Simulation summary

- RuNiGe₂(010) in Pmn2₁, slab thickness = 16.8 Å: r²SCAN average distance from each atom to its closest neighbor 2.398 angstrom, vertical distance between the film's topmost and bottommost nuclei 15.76 angstrom, separation of the closest pair of atoms 2.354 angstrom
- Ti₂CoCuSb₂(11-20) in R3m, slab thickness = 4.2 Å: PBEsol average distance from each atom to its closest neighbor 2.404 angstrom, vertical distance between the film's topmost and bottommost nuclei 2.710 angstrom, separation of the closest pair of atoms 2.176 angstrom
- HfZrN₂(110) in P4/mmm, slab thickness = 6.9 Å: PBE average distance from each atom to its closest neighbor 2.219 angstrom, vertical distance between the film's topmost and bottommost nuclei 4.803 angstrom, separation of the closest pair of atoms 2.139 angstrom
- beta-MoB₂(11-20) in R-3m, slab thickness = 9.0 Å: PBEsol average distance from each atom to its closest neighbor 1.898 angstrom, vertical distance between the film's topmost and bottommost nuclei 7.670 angstrom, separation of the closest pair of atoms 1.664 angstrom
- Si2CGe in R3m, (11-20) surface, 8.3 Å film: LDA average distance from each atom to its closest neighbor 2.003 angstrom, vertical distance between the film's topmost and bottommost nuclei 8.202 angstrom, separation of the closest pair of atoms 1.815 angstrom
- B20 PdAl(001), slab thickness = 7.4 Å: PBE average distance from each atom to its closest neighbor 2.561 angstrom, vertical distance between the film's topmost and bottommost nuclei 5.580 angstrom, separation of the closest pair of atoms 2.550 angstrom
- C40 TaSi₂(0001), slab thickness = 8.8 Å: PBE average distance from each atom to its closest neighbor 2.602 angstrom, vertical distance between the film's topmost and bottommost nuclei 6.789 angstrom, separation of the closest pair of atoms 2.545 angstrom
- cuprite Cu₂O(111), slab thickness = 7.3 Å: PBEsol average distance from each atom to its closest neighbor 1.830 angstrom, vertical distance between the film's topmost and bottommost nuclei 6.181 angstrom, separation of the closest pair of atoms 1.813 angstrom
- delta-CsPbI₃(010) in Pnma, slab thickness = 4.8 Å: PBEsol average distance from each atom to its closest neighbor 3.133 angstrom, vertical distance between the film's topmost and bottommost nuclei 5.340 angstrom, separation of the closest pair of atoms 2.940 angstrom
- ScS, slab model of the (110) surface, thickness ≈ 11 Å, In substituted for the outermost Sc: PBEsol average distance from each atom to its closest neighbor 2.575 angstrom, thickness d from the bottommost to the topmost atom 10.90 angstrom, distance from a substituted site to the nearest host atom in the film 2.756 angstrom
- Ti₂PtNiSi₂(010) in P2₁/m, slab thickness = 7.4 Å: PBEsol average distance from each atom to its closest neighbor 2.378 angstrom, vertical distance between the film's topmost and bottommost nuclei 5.928 angstrom, separation of the closest pair of atoms 2.184 angstrom
- GeSi₃O₈(001) in Immm, slab thickness = 9.1 Å: PBEsol average distance from each atom to its closest neighbor 1.754 angstrom, vertical distance between the film's topmost and bottommost nuclei 8.394 angstrom, separation of the closest pair of atoms 1.689 angstrom
- W₂Ga₅, slab model of the (100) surface, thickness ≈ 14 Å, Si substituted for the outermost Ga: PBEsol average distance from each atom to its closest neighbor 2.599 angstrom, thickness d from the bottommost to the topmost atom 12.72 angstrom, distance from a substituted site to the nearest host atom in the film 2.447 angstrom
- PtNiGe2 in Pmc21, (010) surface, 12.1 Å film: PBE average distance from each atom to its closest neighbor 2.420 angstrom, vertical distance between the film's topmost and bottommost nuclei 10.67 angstrom, separation of the closest pair of atoms 2.395 angstrom
- geversite (PtSb₂), (001) face, slab thickness = 6.5 Å: PBEsol average distance from each atom to its closest neighbor 2.589 angstrom, vertical distance between the film's topmost and bottommost nuclei 4.536 angstrom, separation of the closest pair of atoms 2.588 angstrom
- TiGeSi(110) in F222, slab thickness = 6.3 Å: PBEsol average distance from each atom to its closest neighbor 2.456 angstrom, vertical distance between the film's topmost and bottommost nuclei 5.938 angstrom, separation of the closest pair of atoms 2.406 angstrom
- HfSiO₄(110) in F-43m, slab thickness = 11.7 Å: PBE average distance from each atom to its closest neighbor 1.688 angstrom, vertical distance between the film's topmost and bottommost nuclei 11.07 angstrom, separation of the closest pair of atoms 1.559 angstrom
- monoclinic WP₂(110), slab thickness = 8.7 Å: PBEsol average distance from each atom to its closest neighbor 2.365 angstrom, vertical distance between the film's topmost and bottommost nuclei 7.794 angstrom, separation of the closest pair of atoms 2.180 angstrom
- rutile IrO₂(100), slab thickness = 4.5 Å: PBEsol average distance from each atom to its closest neighbor 1.950 angstrom, vertical distance between the film's topmost and bottommost nuclei 4.056 angstrom, separation of the closest pair of atoms 1.948 angstrom
- CoNi₃Si₄(100) in P2₁/m, slab thickness = 7.7 Å: PBE average distance from each atom to its closest neighbor 2.293 angstrom, vertical distance between the film's topmost and bottommost nuclei 6.744 angstrom, separation of the closest pair of atoms 2.279 angstrom
- PtCu₅(100) in C2/m, slab thickness = 20.9 Å: r²SCAN average distance from each atom to its closest neighbor 2.503 angstrom, vertical distance between the film's topmost and bottommost nuclei 19.02 angstrom, separation of the closest pair of atoms 2.432 angstrom
- CuSnO₂ in P4mm, ultrathin sheet, layer count 2: r2SCAN+D3(BJ) average distance from each atom to its closest neighbor 2.001 angstrom, thickness d from the bottommost to the topmost atom 6.035 angstrom, avg. interlayer spacing 4.511 angstrom
- LaCu₂Si₂(100) in I4/mmm, slab thickness = 8.3 Å: PBE average distance from each atom to its closest neighbor 2.529 angstrom, vertical distance between the film's topmost and bottommost nuclei 6.382 angstrom, separation of the closest pair of atoms 2.359 angstrom
- RbKBrI(110) in P4/mmm, slab thickness = 14.1 Å: PBE average distance from each atom to its closest neighbor 3.499 angstrom, vertical distance between the film's topmost and bottommost nuclei 10.86 angstrom, separation of the closest pair of atoms 3.439 angstrom
- W5Re2 in C2/m, (110) surface, 12.9 Å film: PBEsol average distance from each atom to its closest neighbor 2.636 angstrom, vertical distance between the film's topmost and bottommost nuclei 11.99 angstrom, separation of the closest pair of atoms 2.538 angstrom
- In₂AlAs₃(11-20) in P3m1, slab thickness = 4.3 Å: PBE average distance from each atom to its closest neighbor 2.526 angstrom, vertical distance between the film's topmost and bottommost nuclei 2.847 angstrom, separation of the closest pair of atoms 2.425 angstrom
- TiMoSi₂(010) in P2₁/m, slab thickness = 4.0 Å: LDA average distance from each atom to its closest neighbor 2.503 angstrom, vertical distance between the film's topmost and bottommost nuclei 2.904 angstrom, separation of the closest pair of atoms 2.482 angstrom
- Ga in Cmce, (001) surface, 4.6 Å film: PBE average distance from each atom to its closest neighbor 2.540 angstrom, vertical distance between the film's topmost and bottommost nuclei 2.401 angstrom, separation of the closest pair of atoms 2.540 angstrom
- rock-salt BaTe(110) in Fm-3m, slab thickness = 14.8 Å: PBEsol average distance from each atom to its closest neighbor 3.394 angstrom, vertical distance between the film's topmost and bottommost nuclei 12.27 angstrom, separation of the closest pair of atoms 3.345 angstrom
- CoPdSi₂(010) in P2₁/m, slab thickness = 4.9 Å: PBE average distance from each atom to its closest neighbor 2.269 angstrom, vertical distance between the film's topmost and bottommost nuclei 3.342 angstrom, separation of the closest pair of atoms 2.206 angstrom
- HfZr2S6 in P-3m1, (10-10) surface, 8.1 Å film: r²SCAN average distance from each atom to its closest neighbor 2.443 angstrom, vertical distance between the film's topmost and bottommost nuclei 7.336 angstrom, separation of the closest pair of atoms 2.331 angstrom
- Ba₂IrO₄(001) in I4/mmm, slab thickness = 6.5 Å: LDA average distance from each atom to its closest neighbor 2.214 angstrom, vertical distance between the film's topmost and bottommost nuclei 4.064 angstrom, separation of the closest pair of atoms 1.981 angstrom